Computed values

the (100) monoclinic TiNbCN surface [#12] (slab thickness = 8.7 Å) was studied in vdW-DF3-opt1 (remark: doubtful: it includes the strain energy of another functional's geometry), where its E$_{surf}$ equals 1.77 J/m^2.
Within SCAN+rVV10, the (110) rutile MoO$_{2}$ surface (slab thickness = 3.5 Å) (remark: doubtful: it includes the strain energy of another functional's geometry) is found to have an E$_{surf}$ of 1.91 J/m^2.
Palladium on the platinum site ($\mathrm{Pd_{Pt}}$) (4-fold site) in orthorhombic Ca$_{2}$TiPt$_{3}$Si$_{4}$ [#21] (1-in-9 replacement) was studied in hybrid DFT (HSE06), where its substitution energy equals 0.68 eV.
Within DFT-PBEsol, Hf4Mn2Ir4NiPtAl4 [I-42m] is found to have a formation energy per atom of -0.78 eV atom⁻¹.
monoclinic Cd$_{4}$TeS$_{2}$Se [#8] was studied in DFT-PBEsol, where its calculated bandgap equals 0.37 eV.
Within v2-sregTM, a neutral platinum vacancy ($\mathrm{V_{Pt}}$) (site 2 of 4) in tetragonal Hf$_{2}$Pt$_{9}$Sb [#123] (supercell size: 24 atoms) is found to have a density of electronic states g(E) within roughly 0.4 eV on either side of the Fermi level of 0.402 states/eV per atom.
Within hybrid DFT (HSE06), the (001) monoclinic K$_{2}$SnBr$_{4}$ surface [#12] (slab thickness = 15.7 Å) is found to have a valence band maximum below the vacuum level of 5.78 eV.
Within DFT (r2SCAN), carbon on the phosphorus site ($\mathrm{C_{P}}$) in orthorhombic Al$_{4}$PAsSb$_{2}$ [#38] (1-in-4 replacement) is found to have a substitution energy of 2.60 eV.
monoclinic As$_{2}$S$_{2}$Se [#14] was studied in DFT (LDA), where its average electron effective mass equals 0.56 mₑ.
the (11$\bar{2}$0) rhombohedral Mg$_{2}$Zn$_{3}$Se$_{2}$Te$_{3}$ surface [#160] (slab thickness = 6.4 Å) was studied in DFT-PBEsol, where its electron affinity (EA) equals 3.57 eV.
the (100) monoclinic Mo$_{2}$Sb$_{3}$ surface [#12] (slab thickness = 11.8 Å) was studied in DFT-PBEsol, where its calculated bandgap equals 0.00 eV.
Bismuth on the silicon site ($\mathrm{Bi_{Si}}$) in orthorhombic Mg$_{2}$GeSiN$_{4}$ [#31] (1-in-4 replacement) was studied in PBEsol+U, where its cell spin magnetic moment equals 0.995 μ_B and its largest local spin magnetic moment μ$_{spin}$ equals 0.197 μ_B.
Within DFT (r2SCAN), TiAgAl2 [I-4m2] is found to have a lattice parameter a of 3.903 Å and a cell length c of 8.504 Å.
trigonal Ba$_{6}$Pt$_{2}$Au [#162] was studied in DFT (r2SCAN), where its density of electronic states g(E) within roughly 0.4 eV on either side of the Fermi level equals 0.669 states/eV per atom.
Yttrium on the scandium site ($\mathrm{Y_{Sc}}$) in monoclinic Lu$_{2}$ScAlO$_{6}$ [#12] (1-in-4 replacement) was studied in hybrid DFT (HSE06), where its calculated widest gap in the density of states around E$_{F}$ equals 5.373 eV and its calculated E$_{gap}$ (HOMO-LUMO) equals 5.373 eV.
Nickel on the rhodium site ($\mathrm{Ni_{Rh}}$) in orthorhombic Li$_{3}$RhH$_{4}$ [#63] (1-in-8 replacement) was studied in PET-OMat-S (machine-learned potential), where its substitution energy equals 0.81 eV.
Within DFT-PBEsol, LaFeAl4 [Pmma] is found to have a volume per atom of 17.9 Å³/atom.
the (110) tetragonal Zr$_{2}$Ta$_{3}$C$_{5}$ surface [#139] (slab thickness = 9.1 Å) was studied in optB86b-vdW (remark: doubtful: it includes the strain energy of another functional's geometry), where its E$_{surf}$ equals 1.78 J/m^2.
Within DFT-PBEsol, antimony on the sulfur site ($\mathrm{Sb_{S}}$) (site 1 of 2) in orthorhombic UScS$_{3}$ [#63] (with 16.7% antimony) is found to have a lattice parameter a of 3.662 Å, a unit cell dimension b of 12.26 Å, a cell length c of 9.218 Å, an average distance from the dopant site to its 4 nearest neighbors of 2.988 Å and a change in average atomic volume of 5.393 %.
Within DFT (r2SCAN), neutral gallium on the gold site ($\mathrm{Ga_{Au}}$) in tetragonal Y$_{3}$Au$_{2}$Ga [#123] (supercell size: 24 atoms) is found to have a mean radial displacement of the defect's first coordination shell (positive outward) of 0.003 Å and a largest displacement magnitude among host-lattice atoms of 0.175 Å.
Within MS-PBEl, Zr2BTe [P63/mmc] is found to have a density of electronic states g(E) within roughly 0.4 eV on either side of the Fermi level of 0.430 states/eV per atom.
Within vdW-DF-C09, monoclinic Ir$_{5}$Co [#10] is found to have a density of electronic states g(E) within roughly 0.4 eV on either side of the Fermi level of 1.180 states/eV per atom.
Phosphorus on the oxygen site ($\mathrm{P_{O}}$) in cubic AlNbO$_{4}$ [#216] (1-in-16 replacement) was studied in MS-PBEl, where its cell spin magnetic moment equals 1 μ_B.
Within rev-vdW-DF2, the (001) orthorhombic Au$_{5}$Ag$_{6}$Cu surface [#71] (slab thickness = 18.1 Å) is found to have a density of electronic states g(E) within roughly 0.2 eV on either side of the Fermi level of 0.283 states/eV per atom.
Ba2Sc2CuAgSe6 [Pm] was studied in HSEsol, where its calculated bandgap equals 1.36 eV.
Within DFT-PBEsol, monoclinic PtNiSi$_{2}$ [#11] is found to have a θ$_{D}$^el of 412.1 K.
Antimony on the arsenic site ($\mathrm{Sb_{As}}$) (8-fold site) in monoclinic WAs$_{2}$ [#12] (1-in-24 replacement) was studied in r2SCAN-L (remark: doubtful: it includes the strain energy of another functional's geometry), where its substitution energy equals 0.64 eV.
A neutral cobalt interstitial ($\mathrm{Co_{i}}$) in rhombohedral Co$_{3}$Te$_{4}$ [#166] (supercell size: 28 atoms) was studied in r2SCAN+rVV10, where its density of electronic states g(E) within roughly 0.4 eV on either side of the Fermi level equals 0.603 states/eV per atom, its spin polarisation in the vicinity of the Fermi level equals -20.41 %, its cell spin magnetic moment equals 11.34 μ_B and its largest local spin magnetic moment μ$_{spin}$ equals 1.702 μ_B.
orthorhombic Cs$_{2}$SnBrCl$_{3}$I$_{2}$ [#42] was studied in DFT (r2SCAN), where its volume per atom equals 37.7 Å³/atom.
Within SevenNet-0 (machine-learned potential), a neutral thallium interstitial ($\mathrm{Tl_{i}}$) in trigonal TlSbTeO$_{6}$ [#149] (27-atom supercell, elemental reference states) is found to have an E$_{f}$ of 0.06 eV.
The (100) surface of Ta6Nb [C2/m] (5.1 Å film) was studied in DFT-PBEsol, where its workfunction equals 4.18 eV.
Mo substituting for Hf in Hf3V2Ge3 [P63/mcm] (1 in 12) was studied in hybrid DFT (HSE06), where its density of electronic states g(E) within roughly 0.4 eV on either side of the Fermi level equals 0.405 states/eV per atom.